compound & symmetry & system & functional & remark & E$_{surf}$ [J/m2] \\
\hline
YMg$_{4}$Pd(100) surface & No. 51 & - & DFT-r2SCAN & - & 0.98 \\
CaMg$_{4}$Au$_{2}$(201) surface & No. 136 & - & DFT-r2SCAN & - & 0.88 \\
Mg$_{2}$CdZnO$_{4}$(102) surface & No. 121 & - & DFT-r2SCAN & - & 1.25 \\
AgZnGaTe$_{3}$(112) surface & No. 8 & - & DFT-r2SCAN & - & 0.29 \\
Hf2Mo2C3 & C2/m & (101) surface & DFT-r2SCAN & - & 2.22 \\
InAlS$_{3}$(20$\bar{2}$1) surface & No. 169 & - & r2SCAN+rVV10 & perhaps lowered by a distortion & 0.67 \\
Gd$_{2}$MoO$_{6}$(241) surface & No. 15 & - & r2SCAN+U & - & 0.97 \\
ThAgSn$_{2}$(114) surface & No. 139 & - & DFT-r2SCAN & - & 0.96 \\
yavapaiite-type BaGe(PO$_{4}$)$_{2}$(100) surface & No. 12 & - & DFT-r2SCAN & - & 0.91 \\
Ti$_{4}$GaC$_{2}$(011) surface & No. 63 & - & DFT-r2SCAN & - & 2.36 \\
CuInTeS(110) surface & No. 24 & - & r2SCAN+rVV10 & - & 0.50 \\
Pt6Si5 & P21/m & (20-1) surface & DFT-r2SCAN & - & 1.67 \\
Nd$_{4}$Cu$_{2}$O$_{7}$(201) surface & No. 12 & - & r2SCAN+U & may be polar & 1.23 \\
La$_{4}$O$_{4}$Se$_{2}$S(100) surface & No. 38 & - & DFT-r2SCAN & - & 0.84 \\
Cu$_{3}$AsSe$_{4}$(111) surface & No. 121 & - & DFT-r2SCAN & - & 0.33 \\
MnPt$_{8}$(110) surface & No. 139 & - & DFT-r2SCAN & - & 1.98 \\
Ca2Zn7Ga & Amm2 & (110) surface & DFT-r2SCAN & - & 1.08 \\
DyTiFe$_{5}$Co$_{6}$(013) surface & No. 44 & - & DFT-r2SCAN & - & 2.34 \\
Li$_{2}$Pr$_{2}$Cu$_{15}$(02$\bar{2}$1) surface & No. 166 & - & DFT-r2SCAN & - & 1.32 \\
InAl$_{2}$N$_{3}$(110) surface & No. 36 & - & DFT-r2SCAN & - & 2.05 \\
PdCd$_{6}$(110) surface & No. 63 & - & DFT-r2SCAN & - & 0.73 \\
Ba$_{5}$Bi$_{2}$O$_{2}$(102) surface & No. 123 & - & r2SCAN+rVV10 & - & 0.59 \\
Y$_{6}$C$_{3}$Te$_{2}$(001) surface & No. 12 & - & DFT-r2SCAN & - & 0.72 \\
Bi2Te3O8(TeO3) & P21/c & (001) surface & r2SCAN+rVV10 & - & 0.44 \\